Computed values

[revPBE+D3(BJ)] (11-20) wurtzite MgO surface (No. 186), d_slab = 6.6 Å: ionization potential = 5.4 eV [expt.: MgO (Fm-3m): ionisation energy = 9.1 eV (UPS)]